Simulation summary

W(110), with half a layer of O in threefold hollows (2×1), MoO2Cl2 adsorbed on a full inhibitor layer of aniline (bound by aniline → C6H6N* + ½ H2; 3.5 per nm²), less one molecule per cell,, 1.70 nm² cell / transition-state theory on optB88-vdW//r2SCAN+rVV10 (remark: not checked against measurements; with estimated vibrations) / Arrhenius activation energy of molecular desorption (400 °C): 2.24 eV / log10 of the rate constant of molecular desorption in s⁻¹ (250 °C): -3.3 / log10 of the rate constant of molecular desorption in s⁻¹ (400 °C): 1.5 / log10 of the rate constant of molecular desorption in s⁻¹ (550 °C): 4.5
amorphous Al<sub>2</sub>O<sub>3</sub> surface bearing 7.2 OH groups per nm², tris(acetylacetonato)ruthenium adsorbed, 2.22 nm² periodic slab model / transition-state theory on rev-vdW-DF2//r2SCAN+rVV10 (remark: not checked against measurements; a lower, reacted state exists; one patch of a glass that a learned potential made; the slab has a lower form) / Arrhenius activation energy of molecular desorption (250 °C): 1.31 eV / log10 of the rate constant of molecular desorption in s⁻¹ (150 °C): 6.0 / log10 of the rate constant of molecular desorption in s⁻¹ (250 °C): 9.0 / log10 of the rate constant of molecular desorption in s⁻¹ (350 °C): 11.0 / log10 of the rate constant of molecular desorption in s⁻¹ (450 °C): 12.4
amorphous HfO2 with 6.7 OH per nm², bis(cyclopentadienyl)cobalt adsorbed, 1.19 nm² cell / transition-state theory on rev-vdW-DF2//r2SCAN+rVV10 (remark: not checked against measurements; one patch of a glass that a learned potential made) / Arrhenius activation energy of molecular desorption (250 °C): 0.78 eV / log10 of the rate constant of molecular desorption in s⁻¹ (150 °C): 7.7 / log10 of the rate constant of molecular desorption in s⁻¹ (250 °C): 9.5 / log10 of the rate constant of molecular desorption in s⁻¹ (350 °C): 10.6 / log10 of the rate constant of molecular desorption in s⁻¹ (450 °C): 11.5
clean TiN (100) facet, bis(ethylcyclopentadienyl)ruthenium adsorbed on a full inhibitor layer of diethyl sulfide (bound by Et2S → C2H5S* + C2H5*; 2.2 per nm²), 1.78 nm² periodic slab model / transition-state theory on r2SCAN+rVV10 (remark: not checked against measurements; with estimated vibrations) / Arrhenius activation energy of molecular desorption (250 °C): 0.71 eV / log10 of the prefactor of molecular desorption in s⁻¹ (250 °C): 18.2 / log10 of the rate constant of molecular desorption in s⁻¹ (150 °C): 9.7 / log10 of the rate constant of molecular desorption in s⁻¹ (250 °C): 11.4 / log10 of the rate constant of molecular desorption in s⁻¹ (350 °C): 12.5
amorphous Si3N4 with 4.3 NH2 and 4.3 NH per nm², bis(N,N'-diisopropylacetamidinato)cobalt adsorbed, 2.33 nm² cell / transition-state theory on optB88-vdW//r2SCAN+rVV10 (remark: not checked against measurements; one patch of a glass that a learned potential made; the slab has a lower form) / Arrhenius activation energy of molecular desorption (250 °C): 1.42 eV / log10 of the rate constant of molecular desorption in s⁻¹ (150 °C): 2.4 / log10 of the rate constant of molecular desorption in s⁻¹ (250 °C): 5.6 / log10 of the rate constant of molecular desorption in s⁻¹ (350 °C): 7.8 / log10 of the rate constant of molecular desorption in s⁻¹ (450 °C): 9.4
Si(100)-(2×1), with one H on each dimer atom, carrying the product of RuO4 → RuO3* + O* (with further changes of bonds, opening one of the surface's Si-Si bonds, with one of its O inserted into a bond of the surface), H2 adsorbed, 1.18 nm² periodic slab model / transition-state theory on HSE06-D3(BJ)//r2SCAN+rVV10 (remark: not checked against measurements; the precursor's own reaction is doubtful; the reference surface relaxed to a lower form) / Arrhenius activation energy of molecular desorption (250 °C): 0.00 eV / log10 of the rate constant of molecular desorption in s⁻¹ (150 °C): 12.5 / log10 of the rate constant of molecular desorption in s⁻¹ (250 °C): 12.5 / log10 of the rate constant of molecular desorption in s⁻¹ (350 °C): 12.5 / log10 of the rate constant of molecular desorption in s⁻¹ (450 °C): 12.5
bare Ru(0001), bis(cyclopentadienyl)cobalt adsorbed on a full inhibitor layer of butanethiol (bound by BuSH → C4H9S* + ½ H2; 5.7 per nm²), less one molecule per cell,, 1.57 nm² cell / transition-state theory on optB88-vdW//r2SCAN+rVV10 (remark: not checked against measurements; with estimated vibrations) / Arrhenius activation energy of molecular desorption (250 °C): 0.55 eV / log10 of the rate constant of molecular desorption in s⁻¹ (150 °C): 9.9 / log10 of the rate constant of molecular desorption in s⁻¹ (250 °C): 11.1 / log10 of the rate constant of molecular desorption in s⁻¹ (350 °C): 12.0
amorphous SiO2 with 4.1 OH per nm², tris(methylcyclopentadienyl)yttrium adsorbed on a full inhibitor layer of (dimethylamino)trimethylsilane (bound by SiMe3(NMe2) + H* → SiC3H9* + C2H7N; 2.8 per nm²), 1.45 nm² cell / transition-state theory on optB88-vdW//r2SCAN+rVV10 (remark: not checked against measurements; one patch of a glass that a learned potential made; the slab has a lower form; with estimated vibrations) / Arrhenius activation energy of molecular desorption (250 °C): 0.93 eV / log10 of the rate constant of molecular desorption in s⁻¹ (150 °C): 7.1 / log10 of the rate constant of molecular desorption in s⁻¹ (250 °C): 9.3 / log10 of the rate constant of molecular desorption in s⁻¹ (350 °C): 10.7
clean (111) surface of copper, AlCl3 adsorbed on a full inhibitor layer of aniline (bound by aniline → C6H6N* + ½ H2; 5.4 per nm²), 1.48 nm² periodic slab model / transition-state theory on r2SCAN+rVV10 (remark: not checked against measurements; with estimated vibrations) / Arrhenius activation energy of molecular desorption (250 °C): 0.77 eV / log10 of the prefactor of molecular desorption in s⁻¹ (250 °C): 16.4 / log10 of the rate constant of molecular desorption in s⁻¹ (150 °C): 7.3 / log10 of the rate constant of molecular desorption in s⁻¹ (250 °C): 9.0 / log10 of the rate constant of molecular desorption in s⁻¹ (350 °C): 10.2
0.50 ML O/Mo(110) in the (2×1) phase (3-fold hollow sites), bis(ethylcyclopentadienyl)ruthenium adsorbed on a full inhibitor layer of (dimethylamino)trimethylsilane (bound by SiMe3(NMe2) → SiC3H9* + C2H6N*; 1.1 per nm²), less one molecule per cell,, 1.82 nm² periodic slab model / transition-state theory on optB88-vdW//r2SCAN+rVV10 (remark: not checked against measurements; with estimated vibrations) / Arrhenius activation energy of molecular desorption (250 °C): 1.18 eV / log10 of the rate constant of molecular desorption in s⁻¹ (150 °C): 4.2 / log10 of the rate constant of molecular desorption in s⁻¹ (250 °C): 6.9 / log10 of the rate constant of molecular desorption in s⁻¹ (350 °C): 8.7
amorphous MoO3 with 4.1 OH per nm² (a model of molybdenum's native oxide), carrying the product of O-H* + Ru(EtCp)(NC4H4) → O-Ru(EtCp)* + pyrrole, H2 adsorbed, 1.46 nm² periodic slab model / transition-state theory on rev-vdW-DF2//r2SCAN+rVV10 (remark: not checked against measurements; one patch of a glass that a learned potential made; the precursor's own reaction is doubtful) / Arrhenius activation energy of molecular desorption (250 °C): 0.00 eV / log10 of the rate constant of molecular desorption in s⁻¹ (150 °C): 12.5 / log10 of the rate constant of molecular desorption in s⁻¹ (250 °C): 12.5 / log10 of the rate constant of molecular desorption in s⁻¹ (350 °C): 12.5 / log10 of the rate constant of molecular desorption in s⁻¹ (450 °C): 12.5
hydroxylated monoclinic ZrO2(-111), with 4.5 bridging OH per nm², carrying the product of O-H* + Mo(MeCp)(CO)2(NO) → O-Mo(CO)2(NO)* + MeCpH, H2 adsorbed, 1.33 nm² cell / transition-state theory on HSE06-D3(BJ)//r2SCAN+rVV10 (remark: not checked against measurements; the reference surface relaxed to a lower form) / Arrhenius activation energy of molecular desorption (250 °C): 0.01 eV / log10 of the rate constant of molecular desorption in s⁻¹ (150 °C): 11.9 / log10 of the rate constant of molecular desorption in s⁻¹ (250 °C): 12.0 / log10 of the rate constant of molecular desorption in s⁻¹ (350 °C): 12.0 / log10 of the rate constant of molecular desorption in s⁻¹ (450 °C): 11.9